Computed values

Q: What does DFT-r2SCAN give for Ru2GeSi (P4/mmm)?
A: The 4d orbital population per Ru atom (occupied states) is 7.5, the Ru 4d-band center vs. E_F (occupied states) is -3.33 eV, the 4s orbital population per Ge atom (occupied states) is 1.3, the Ge 4s-band center vs. E_F (occupied states) is -10.09 eV, the 4p orbital population per Ge atom (occupied states) is 2.5 and the Ge 4p-band center vs. E_F (occupied states) is -5.38 eV.

Q: What does DFT-r2SCAN give for Li₃O₈PdSc₃ (R-3m, rhombohedral)?
A: The 4d orbital population per Pd atom (occupied states) is 7.9, the Pd 4d-band center vs. VBM (occupied states) is -3.43 eV, the 3d orbital population per Sc atom (occupied states) is 1.2, the Sc 3d-band center vs. VBM (occupied states) is -2.68 eV, the 2p orbital population per O atom (occupied states) is 5.0 and the O 2p-band center vs. VBM (occupied states) is -2.19 eV.

Q: What does DFT-r2SCAN give for AgAu₃Cs₄ (Pmm2, orthorhombic)?
A: The 5p orbital population per Cs atom (occupied states) is 6.0, the Cs 5p-band center vs. E_F (occupied states) is -10.16 eV, the 4d orbital population per Ag atom (occupied states) is 9.9, the Ag 4d-band center vs. E_F (occupied states) is -4.30 eV, the 5d orbital population per Au atom (occupied states) is 9.9 and the Au 5d-band center vs. E_F (occupied states) is -3.68 eV.

Q: What does r²SCAN+rVV10 give for Na3Tl2InI6 (C2/m)?
A: The 6s orbital population per Tl atom (occupied states) is 2.0, the Tl 6s-band center vs. VBM (occupied states) is -4.52 eV, the 6p orbital population per Tl atom (occupied states) is 0.9, the 5s orbital population per In atom (occupied states) is 2.0, the In 5s-band center vs. VBM (occupied states) is -2.82 eV and the 5p orbital population per In atom (occupied states) is 1.0.

Q: What does DFT-r2SCAN give for As₄Ba₂Fe₂OTi₂ (I4/mmm, tetragonal)?
A: The 5p orbital population per Ba atom (occupied states) is 6.0, the Ba 5p-band center vs. E_F (occupied states) is -14.11 eV, the 3d orbital population per Ti atom (occupied states) is 2.7, the Ti 3d-band center vs. E_F (occupied states) is -2.82 eV, the 3d orbital population per Fe atom (occupied states) is 6.7 and the Fe 3d-band center vs. E_F (occupied states) is -2.84 eV.

Task: estimate the DFT-r2SCAN result for AsF₅K₂O (I4mm, tetragonal).
Answer: 3p orbital population per K atom (occupied states) 6.0, K 3p-band center vs. VBM (occupied states) -11.03 eV, 4s orbital population per As atom (occupied states) 0.6, As 4s-band center vs. VBM (occupied states) -9.67 eV, 4p orbital population per As atom (occupied states) 1.0 and As 4p-band center vs. VBM (occupied states) -5.97 eV

Task: estimate the DFT-r2SCAN result for PtRh₃Ru₂ (Cmcm, orthorhombic).
Answer: 4d orbital population per Ru atom (occupied states) 7.1, Ru 4d-band center vs. E_F (occupied states) -3.27 eV, 4d orbital population per Rh atom (occupied states) 8.1, Rh 4d-band center vs. E_F (occupied states) -3.19 eV, 5d orbital population per Pt atom (occupied states) 8.8 and Pt 5d-band center vs. E_F (occupied states) -4.05 eV

Q: What does r²SCAN+rVV10 give for AgBiCsRb (P2₁/m, monoclinic)?
A: The 5p orbital population per Cs atom (occupied states) is 6.0, the Cs 5p-band center vs. VBM (occupied states) is -9.63 eV, the 4p orbital population per Rb atom (occupied states) is 6.0, the Rb 4p-band center vs. VBM (occupied states) is -12.03 eV, the 4d orbital population per Ag atom (occupied states) is 9.9 and the Ag 4d-band center vs. VBM (occupied states) is -3.85 eV.

Q: What does DFT-r2SCAN give for Ga₂HfNb (Amm2, orthorhombic)?
A: The 4p orbital population per Ga atom (occupied states) is 2.3 and the Ga 4p-band center vs. E_F (occupied states) is -2.97 eV.

Task: estimate the DFT-r2SCAN result for CaMg5In2 (Immm).
Answer: 5s orbital population per In atom (occupied states) 1.6, In 5s-band center vs. E_F (occupied states) -5.73 eV, 5p orbital population per In atom (occupied states) 3.6 and In 5p-band center vs. E_F (occupied states) -2.27 eV

Q: What does DFT-r2SCAN give for O₇P₂SnZn (P-1, triclinic)?
A: The 3d orbital population per Zn atom (occupied states) is 10, the Zn 3d-band center vs. VBM (occupied states) is -5.71 eV, the 5s orbital population per Sn atom (occupied states) is 1.7, the Sn 5s-band center vs. VBM (occupied states) is -3.63 eV, the 5p orbital population per Sn atom (occupied states) is 1.0 and the Sn 5p-band center vs. VBM (occupied states) is -4.58 eV.

Task: estimate the DFT-r2SCAN result for Zr3VCo8 (R3m).
Answer: 4d orbital population per Zr atom (occupied states) 3.2, Zr 4d-band center vs. E_F (occupied states) -2.59 eV, 3d orbital population per V atom (occupied states) 3.8, V 3d-band center vs. E_F (occupied states) -1.41 eV, 3d orbital population per Co atom (occupied states) 7.8 and Co 3d-band center vs. E_F (occupied states) -2.43 eV